First-principles data

With r²SCAN, we obtain for HfTi3O8 in Pmmm (-0.8% uniaxial strain along [010]) an E_strained − E_unstrained of 1.006 meV/atom and a uniaxial stress σ (positive in tension) of -3.357 GPa. Calculations on PtAgCu4 in Pm (+1% biaxial strain in the (001) plane, other dimensions held) with MACE-MPA-0 (machine-learned potential) yield an E_strained − E_unstrained of 2.623 meV/atom and an average in-plane stress (σxx + σyy)/2 (tensile > 0) of 2.982 GPa. Calculations on wurtzite InP in P63mc (+1.6% uniaxial strain along [1-100], other dimensions held) with SevenNet-l3i5 (machine-learned potential) yield an E_strained − E_unstrained of 2.257 meV/atom and a uniaxial stress σ (positive in tension) of 1.660 GPa. Calculations on cubic antiperovskite SnCa3O (under uniaxial strain of +2.25% in the [001] direction, other dimensions fixed) with CHGNet 0.3.0+D3(BJ) (machine-learned potential) yield an E_strained − E_unstrained of 2.962 meV/atom and a uniaxial stress σ (positive in tension) of 2.072 GPa. With Tersoff (force field), we obtain for hexagonal-diamond Ge in P63/mmc (+2.4% uniaxial strain along [11-20], other dimensions held) an E_strained − E_unstrained of 6.317 meV/atom and a uniaxial stress σ (positive in tension) of 3.628 GPa. Calculations on BaSr2Sn3O9 in P4/mmm (-1.6% biaxial strain in the (001) plane) with rigid-ion Morse (force field) yield an E_strained − E_unstrained of 7.216 meV/atom and an average in-plane stress (σxx + σyy)/2 (tensile > 0) of -5.472 GPa. With GGA-PBEsol, we obtain for orthorhombic ordered W0.5Mo0.5N in Imm2 (uniaxial strain ε = -1% along [100]) an E_strained − E_unstrained of 1.730 meV/atom and a uniaxial stress σ (positive in tension) of -5.518 GPa. With GGA-PBE, we obtain for triclinic In2CuSe3Br in P1 (uniaxial strain ε = +2% along [100]) an E_strained − E_unstrained of 0.454 meV/atom and a uniaxial stress σ (positive in tension) of 0.324 GPa. With PET-OMat-S (machine-learned potential), we obtain for CsCl-type FeTi ((001) plane strained biaxially by +2.4%) an E_strained − E_unstrained of 17.31 meV/atom and an average in-plane stress (σxx + σyy)/2 (tensile > 0) of 8.738 GPa. With PET-OMat-S+D3(BJ) (machine-learned potential), we obtain for orthorhombic ordered Sc0.75In0.125Al0.125N in Pmmm (uniaxial strain ε = -0.75% along [100]) an E_strained − E_unstrained of 0.777 meV/atom and a uniaxial stress σ (positive in tension) of -2.959 GPa. Calculations on orthorhombic VMnBa2O6 in Pmm2 ((001) plane strained biaxially by +3%, remaining dimensions unchanged) with CHGNet 0.3.0 (machine-learned potential) yield an E_strained − E_unstrained of 15.82 meV/atom and an average in-plane stress (σxx + σyy)/2 (tensile > 0) of 5.740 GPa. Calculations on rhombohedral barium titanium oxide (under uniaxial strain of +1.6% in the [0001] direction, other dimensions fixed) with CHGNet 0.3.0+D3(BJ) (machine-learned potential) yield an E_strained − E_unstrained of 2.500 meV/atom and a uniaxial stress σ (positive in tension) of 3.422 GPa. Calculations on Au in Fm-3m (+3% biaxial strain in the (001) plane) with SevenNet-0 (machine-learned potential) yield an E_strained − E_unstrained of 3.522 meV/atom and an average in-plane stress (σxx + σyy)/2 (tensile > 0) of 1.018 GPa. With MACE-MPA-0 (machine-learned potential), we obtain for Al5P3As2 in R3m (+2% uniaxial strain along [0001], other dimensions held) an E_strained − E_unstrained of 4.425 meV/atom and a uniaxial stress σ (positive in tension) of 3.224 GPa. With MEAM (force field), we obtain for PdNi6 in Immm (+1.6% biaxial strain in the (010) plane) an E_strained − E_unstrained of 3.651 meV/atom and an average in-plane stress (σxx + σyy)/2 (tensile > 0) of 3.095 GPa. With SevenNet-0 (machine-learned potential), we obtain for rhombohedral ordered In0.25Ga0.5Al0.25Sb in R3m (uniaxial strain ε = -1.5% along [0001]) an E_strained − E_unstrained of 0.999 meV/atom and a uniaxial stress σ (positive in tension) of -0.665 GPa.